With LDA, we obtain for polar orthorhombic (Pca21) ZrO2 with Bi on 18.8% of the cation sites and compensating vacancies on 4.69% of the O sites (stress-free, one quasi-random Zr26Bi6O61 cell) (remark: not checked against measurements; a more distorted form of the stress-free polar phase is lower; uncertain, as one strain is very soft) a Hill-averaged bulk modulus of 173 GPa and a GH of 74 GPa. With r²SCAN+rVV10, we obtain for monoclinic (P21/c) Hf0.5Zr0.5O2 with Y on 6.25% and Ce on 3.12% of cation sites and compensating vacancies on 1.56% of O sites (fully relaxed, single Zr15Hf14Y2CeO63 SQS) (remark: not checked against measurements) a Hill-averaged bulk modulus of 176 GPa and a GH of 88 GPa. Calculations on lanthanum- and scandium-doped Pca2_1 Hf0.5Zr0.5O2 with the two dopants on 3.12% and 3.12% of the cation sites respectively and 1.56% of the O sites vacant for charge compensation (fully relaxed, single Hf15Zr15LaScO63 SQS) with LDA (remark: not checked against measurements) yield a Hill-averaged bulk modulus of 219 GPa and a GH of 107 GPa. Calculations on polar orthorhombic (Pca21) Hf0.5Zr0.5O2 with Al on 12.5% of the cation sites and F on 6.25% of the anion sites (fully relaxed, single Hf14Zr14Al4O60F4 SQS) with r²SCAN+rVV10 (remark: not checked against measurements; a more distorted form of the stress-free polar phase is lower; uncertain, as one strain is very soft) yield a Hill-averaged bulk modulus of 184 GPa and a GH of 88 GPa. Calculations on gadolinium- and scandium-doped Pca2_1 Hf0.5Zr0.5O2 with the two dopants on 3.12% and 3.12% of the cation sites respectively and 1.56% of the O sites vacant for charge compensation (fully relaxed, single Hf15Zr15GdScO63 SQS) with r²SCAN (remark: not checked against measurements) yield a Hill-averaged bulk modulus of 209 GPa and a GH of 104 GPa. Calculations on monoclinic (P21/c) ZrO2 with Sr on 3.12% of the cation sites and Ta on 6.25% of the cation sites (stress-free, one quasi-random Zr29Ta2SrO64 cell) with r²SCAN+rVV10 (remark: not checked against measurements) yield a Hill-averaged bulk modulus of 163 GPa and a GH of 92 GPa. Calculations on tetragonal P42/nmc ZrO2 with Ti substituting 18.8% of the cations (fully relaxed, single Zr26Ti6O64 SQS) with r²SCAN+rVV10 (remark: not checked against measurements; the tetragonal cell is distorted, and is tetragonal only on average) yield a Hill-averaged bulk modulus of 159 GPa and a GH of 45 GPa. Calculations on aluminum- and scandium-doped Pca2_1 ZrO2 with the two dopants on 3.12% and 3.12% of the cation sites respectively and 1.56% of the O sites vacant for charge compensation (fully relaxed, single Zr30AlScO63 SQS) with LDA (remark: not checked against measurements) yield a Hill-averaged bulk modulus of 219 GPa and a GH of 97 GPa. Calculations on polar orthorhombic (Pca21) ZrO2 with Sr on 6.25% of the cation sites and compensating vacancies on 3.12% of the O sites, with the dopants filling adjacent cation planes in turn, normal to the polar phase's b axis (Zr30Sr2O62 periodic cell, no epitaxial constraint, relaxed lattice) with HSE06 (remark: not checked against measurements) yield a Hill-averaged bulk modulus of 179 GPa and a GH of 89 GPa. With HSE06, we obtain for polar orthorhombic (Pca21) HfO2 with Al on 3.12% of the cation sites and F on 1.56% of the anion sites (fully relaxed, single Hf31AlO63F SQS) (remark: not checked against measurements) a Hill-averaged bulk modulus of 208 GPa and a GH of 112 GPa. With r²SCAN+rVV10, we obtain for lanthanum- and germanium-doped Pca2_1 ZrO2 with the two dopants on 12.5% and 6.25% of the cation sites respectively and 3.12% of the O sites vacant for charge compensation (fully relaxed, single Zr26La4Ge2O62 SQS) (remark: not checked against measurements; the polar phase is strongly distorted; a more distorted form of the stress-free polar phase is lower) a Hill-averaged bulk modulus of 166 GPa and a GH of 71 GPa. With r²SCAN+rVV10, we obtain for lanthanum- and cerium-doped Pca2_1 ZrO2 with the two dopants on 12.5% and 6.25% of the cation sites respectively and 3.12% of the O sites vacant for charge compensation (fully relaxed, single Zr26La4Ce2O62 SQS) (remark: not checked against measurements; the polar phase is strongly distorted) a Hill-averaged bulk modulus of 199 GPa and a GH of 84 GPa.